Calculations on TaNbO5 in Cm with PBEsol yield a theoretical minimum direct band gap of 2.998 eV. With PBE0@PBE, we obtain for orthorhombic MoTa2O8 in Cmm2, #35 (+1.6% biaxial strain in the (100) plane) a theoretical minimum direct band gap of 3.862 eV. Calculations on tetragonal Mg4KPAs2 in P4/mmm, #123 with HSE06 yield a theoretical minimum direct band gap of 2.009 eV and a hole effective mass (harmonic mean over directions) of 0.612 m_0. With PBEsol+D3, we obtain for monoclinic C3HClS3 in P2_1/c, #14 a theoretical minimum direct band gap of 2.294 eV.